DFT results

Sr4SnSi2GeO12 (P1) by MACE-MPA-0 (machine-learned potential) → θ_D from elastic constants 355.4 K
VPbAsO₆ (P312) by HSE06 → θ_D from elastic constants 392.5 K
Ag₂LaZn (R3̄m) by PBEsol → θ_D from elastic constants 213.2 K
WZrB₄ (Immm) by r2SCAN → θ_D from elastic constants 743.4 K
AlYCO (R3̄m) by PBEsol → θ_D from elastic constants 682.0 K
AlGa₄As₂P₃ (Imm2) by PET-OMat-S (machine-learned potential) → θ_D from elastic constants 385.0 K
Cu2AlGaO4 (P-3m1), 1 + 1 superlattice by PET-MAD-S 1.6 (machine-learned potential) → θ_D from elastic constants 568.1 K
V₄C₃O (Cmmm) by PBEsol → θ_D from elastic constants 891.6 K
scheelite-type WBaO₄, C2/c symmetry prior to optimization by r2SCAN → θ_D from elastic constants 264.3 K
GdSeF (P4/nmm) by r2SCAN → θ_D from elastic constants 323.1 K
CuRbS (P6₃/mmc) by HSE03 → θ_D from elastic constants 283.3 K
VCuAu₂Te₄ (P4̄2m) by HISS → θ_D from elastic constants 157.7 K
HgCu₂Br₂I₂ (P1) by GFN1-xTB (tight binding) → θ_D from elastic constants 138.6 K
AlB (R3̄m) by r2SCAN → θ_D from elastic constants 858.9 K
RhCo₂Y₂Si (C2/m) by PBEsol → θ_D from elastic constants 361.0 K
Mg₂SeTe (R3̄m) by optB88-vdW → θ_D from elastic constants 337.3 K
In₃ZnLaBa (P3m1) by MACE-MPA-0 (machine-learned potential) → θ_D from elastic constants 185.3 K
In₅Ti₃ (Pmmm) by HSE06 → θ_D from elastic constants 326.2 K
ZrVCN (R3m) by PBEsol → θ_D from elastic constants 787.1 K
MgCd₄Te₅ (R3m) by PBEsol → θ_D from elastic constants 163.4 K
BaSnBiTaO6 (Cm) by PBEsol → θ_D from elastic constants 248.6 K
ZnPd2Al4 (Cmmm) by PBEsol → θ_D from elastic constants 380.9 K
ZnPbGeO4 (Pmc21) by PBEsol → θ_D from elastic constants 301.5 K
CsGeF₃ (R3c) by PBEsol → θ_D from elastic constants 120.9 K